crystal & case & theory & remark & log10(r_net / s⁻¹) per site at 150 °C, competing reactions neglected & log10(r_net / s⁻¹) per site at 250 °C, competing reactions neglected & log10(r_net / s⁻¹) per site at 350 °C, competing reactions neglected & log10(r_net / s⁻¹) per site at 450 °C, competing reactions neglected \\
\hline
amorphous HfO2 film surface with an areal OH density of 6.7/nm² & reaction O-H* + LaCp3 → O-La(C5H5)2* + CpH (LaCp3 = tris(cyclopentadienyl)lanthanum), 1.19 nm² surface unit cell, gas-phase pressure of 10 Pa & transition-state theory on optB88-vdW//r²SCAN+rVV10 & r2SCAN+rVV10 missed its lab check on sticking probabilities; one patch of a glass that a learned potential made & 4.1 & 4.1 & 4.1 & 4.0 \\